compound	system	functional	remark	C_Q(⁷¹Ga) [MHz]	quadrupolar asymmetry parameter η_Q
amorphous InGaZnO4 (cooled at 270 K/ps)	Ga atom (bonded to 4 O; 3.44 Å from the defect) at an O vacancy holding one H (charge -1; as H on metal; the missing O was bonded to 2 In and 2 Zn; nearest metals Zn at 1.9 Å, In at 2.0 Å, In at 2.5 Å, Zn at 2.8 Å and In at 3.5 Å)	r2SCAN	such values missed their lab check; a learned potential made the glass; metals trap two of the electrons, and in HSE06 such forms are almost never as stable as charge +1; includes a lasting rearrangement of the glass	-12.3	0.68